Calculated properties

| crystal | space group | functional | mean electron effective mass [electron masses] |
|---|---|---|---|
| CsNa2Bi | R-3m | HSEsol | 0.07 |
| C16H48Ge4Al2P2 | P-1 | r2SCAN+rVV10 | 3.38 |